At the MACE-MPA-0 (machine-learned potential) level, HfNbO8VZr (#82) (remark: doubtful: the cell and its end members may not have kept one structure) shows a ΔE_mix vs. I-4 VHf2NbO8 and I-4 VZr2NbO8 of 1.793 meV/atom. At the SCAN level, the (100) surface of B3Sb2As (Imm2) (5.4 Å film) (remark: doubtful: it includes the strain energy of another functional's geometry) shows an E_surf of 1.4 J m-2.